First-principles data

Task: estimate the GGA-PBE result for a (001)-oriented PbI2 surface (P4_2/mnm) (slab thickness = 11.8 Å).
Answer: valence band maximum below the vacuum level 5.87 eV

Q: What does GGA-PBEsol give for P_{Ge} (site 1 of 3) in ordered PbSi1.5Ge2.5 (I-4m2) (x_P = 4%)?
A: The D(E) averaged from about 0.4 eV below to about 0.4 eV above E_F is 0.155 states/eV per atom.

Task: estimate the LAK result for ordered Si1.5Ge0.5C (I-4m2).
Answer: D(E) averaged from about 0.4 eV below to about 0.4 eV above E_F 0.172 states/eV per atom

Q: What does rev-vdW-DF2 give for SiC (P-6m2)?
A: The heat of formation is 0.24 eV/atom.
Measurements on SiC (cubic, beta, F-43m) find a formation enthalpy of -65.3 kJ/mol (298.15 K).